Calculated properties

Calculations on the cesium sodium chromium iodide Cs2NaCrI6 (P-3m1, #164) with r2SCAN+U+rVV10 yield a first-neighbor distance r(Cr–I) of 2.78 Å, a first-neighbor distance r(Na–I) of 3.06 Å and a first-neighbor distance r(Cs–I) of 4.02 Å.

Calculations on P2Cl13 (P-1, #2) with r2SCAN+rVV10 yield a first-neighbor distance r(P–Cl) of 2.01 Å and a dNN(Cl–Cl) of 2.14 Å.

With r2SCAN, we obtain for intermetallic ScZrPt6 (P4/mmm, #123) a dNN(Pt–Pt) of 2.83 Å, a first-neighbor distance r(Sc–Pt) of 2.83 Å and a first-neighbor distance r(Zr–Pt) of 2.83 Å.

Calculations on the calcium copper silicide Ca3Cu4Si2 (C2/m, #12) with r2SCAN yield a first-neighbor distance r(Cu–Si) of 2.35 Å and a first-neighbor distance r(Ca–Cu) of 2.93 Å.